Calculations on trimethylindium adsorbed on amorphous HfO2 with 6.7 OH per nm² (1.19 nm² cell) with r2SCAN+rVV10 (remark: one patch of a glass that a learned potential made) yield a change in the cell's dipole moment on adsorption (positive if its positive end points outward) of -0.33 e Å, a zero-point correction to the adsorption energy of 0.05 eV and a harmonic entropy of adsorption (250 °C, 1 bar) of -196 J/(mol K). Calculations on dicarbonyl(cyclopentadienyl)(ethyl)ruthenium adsorbed on amorphous SiO2 with 4.1 OH per nm² (1.45 nm² cell) with r2SCAN+rVV10 (remark: one patch of a glass that a learned potential made; the slab has a lower form) yield a change in the cell's dipole moment on adsorption (positive if its positive end points outward) of 0.24 e Å, a zero-point correction to the adsorption energy of 0.07 eV and a harmonic entropy of adsorption (250 °C, 1 bar) of -216 J/(mol K).